DFT results

B3LYP predicts that K3B6O10Cl [R3m] has a computed width of the largest electronic gap close to EF of 7.112 eV and a computed occupied-unoccupied gap of 7.112 eV.